Simulation summary

OH-terminated α-cristobalite SiO₂(101) with 4.9 single Si-OH groups per nm², band of the O-C stretch of CH3 bonded to O (mixed with the Si-O stretch of O bonded to C and Si; 3 modes per cell) at the reacting site after the step O-H* + Si(nPr)(OMe)3 → O-Si(OMe)3* + C3H8, 1.6 nm² surface cell; r²SCAN+rVV10 (remark: the product may have lower forms); avg. bond length (stretching bonds): 1.435 Å; longitudinal interatomic force constant (Cartesian IFC) of the bond: 19.8 eV/Å²; relative weight of the specified vibration in the band: 64 %
rearranged form of amorphous HfO2 with F, recoil ejection of F from the surface, kick along the outward normal to the F atom, which has 1 F-Hf bond to the surface and is outermost, 1.19 nm² cell at 0 K, one trajectory after a recoil of 7.929 eV; r²SCAN molecular dynamics (remark: the fragment may still share charge with the slab where its flight was stopped; a learned potential made the glass); F rise (t = 6.23 fs): 0.54 Å; F rise (t = 13.47 fs): 1.07 Å; F rise (t = 20.51 fs): 1.51 Å; F rise (t = 30.24 fs): 2.04 Å; F rise (t = 41.34 fs): 2.58 Å; F rise (t = 51.42 fs): 3.03 Å